crystal	space group	system	method	remark	result
tetragonal CuHf₂As₄	P-4m2	nickel at the copper position (NiCu), 1 out of 4	SOGGA	doubtful: it includes the strain energy of another functional's geometry	energy of substitution -0.71 eV
trigonal Au₃Sb₂ (0001) surface	P-3m1	8.2 Å thick film	HSE06	-	computed Eg 0.00 eV
BaPbRu2O6	P3m1	-	LAK	-	computed Eg 0.00 eV
orthorhombic SnAgNi₂ (010) surface	Ama2	9.6 Å thick film	r2SCAN	-	surface energy σ 0.98 J/m²
hexagonal WNb₂CN₂	P-6m2	phosphorus at the nitrogen position (PN), 1 out of 8	r2SCAN	-	energy of substitution 2.12 eV
hexagonal Li₃As (0001) surface	P6₃/mmc	3.9 Å thick film	r2SCAN	-	ionization energy 2.96 eV
tetragonal LaCs₃I₆	P4₂/m	yttrium at the lanthanum position (YLa), 1 out of 4	PBE0	-	computed max. energy gap near EF 4.982 eV; computed highest occupied to lowest unoccupied eigenvalue gap 4.982 eV
tetragonal CoGe₂ (101) surface	I4/mcm	9.4 Å thick film	HSE06	-	electron work function 4.65 eV
orthorhombic Sr₂SiO₄ (001) surface	Fddd	16.1 Å thick film	HSE06	-	computed direct band gap 5.072 eV
monoclinic HgZnMg₂SSe₃	Pm	-	PBE0-1/3	doubtful: it includes the strain energy of another functional's geometry	alloy formation enthalpy from the Pm parent compounds Mg₃HgSSe₃ and Zn₃HgSSe₃ -8.330 meV atom⁻¹
trigonal PdHfGe	P31m	bismuth at the germanium position (BiGe) (next to 6 Hf and 3 Pd), 1 out of 9	r2SCAN	-	mean density of states in a window of roughly ±0.4 eV centred on EF 0.318 states/eV per atom
orthorhombic AlNi₂	Pnma	-	r2SCAN	-	mean density of states in a window of roughly ±0.4 eV centred on EF 0.604 states/eV per atom; G_VRH 74.42 GPa; VRH-averaged elastic modulus E 197.7 GPa; VRH Poisson's ratio 0.328; polycrystalline longitudinal sound velocity 6.389 km/s; polycrystalline shear wave velocity 3.233 km/s
orthorhombic HBiSe₂O₆	Cmc2₁	neutral bismuth-on-selenium antisite (BiSe) (site 2 of 2), 60-atom simulation cell	optB86b-vdW	-	total spin magnetic moment of the cell 0.999 μB; max. atomic spin moment ms 0.162 μB
tetragonal Au₄Pd₄Cr (110) surface	I4/mmm	11.9 Å thick film	r2SCAN	not the ground state	surface energy σ 1.24 J/m²
tetragonal Ga₂Ni₅Fe (100) surface	I4/mmm	9.2 Å thick film	HSE06	doubtful	electron work function 4.44 eV
monoclinic Co₈MoNb₂Ta	Cm	neutral cobalt vacancy defect (VCo) (site 1 of 4), 36-atom simulation cell	PBEsol	-	mean density of states in a window of roughly ±0.4 eV centred on EF 1.416 states/eV per atom; degree of spin polarisation around EF -1.33 %; total spin magnetic moment of the cell 1.17 μB; max. atomic spin moment ms 0.300 μB
triclinic TiZrHf₂Se₈	P1	antimony at the selenium position (SbSe) (site 4 of 8), 1 out of 16	optPBE-vdW	-	energy of substitution 2.39 eV
tetragonal RhLaGe (110) surface	I4₁md	6.1 Å thick film	r2SCAN+SOC	-	computed Eg 0.00 eV
monoclinic LiKCsSb	P2₁/m	-	AM05	doubtful: it includes the strain energy of another functional's geometry	heat of formation -0.44 eV/atom
ZrTiIr	C2/m	Hf substituting for Zr, 1 in 12	r2SCAN+SOC	doubtful: it includes the strain energy of another functional's geometry	energy of substitution -0.02 eV
tetragonal ordered Sn₀.₅Ge₀.₅	P-4m2	manganese at the tin position (MnSn) (site 1 of 2), 1 out of 16	PBEsol	-	mean density of states in a window of roughly ±0.4 eV centred on EF 0.203 states/eV per atom; degree of spin polarisation around EF 9.03 %; total spin magnetic moment of the cell 3.88 μB; max. atomic spin moment ms 3.531 μB
orthorhombic PbKF₂Br (110) surface	Cmcm	10.8 Å thick film	SCAN+rVV10	-	ionization energy 5.67 eV
triclinic AgC₂N₂H₄S	P-1	phosphorus at the nitrogen position (PN) (2-fold site), 1 out of 12	SCAN	doubtful: it includes the strain energy of another functional's geometry	energy of substitution 1.49 eV
trigonal Ga₂Fe₂S₅	P-3m1	two-dimensional crystal, 2-layer	rVV10	not the ground state	net magnetic moment μ 0.80 μB/atom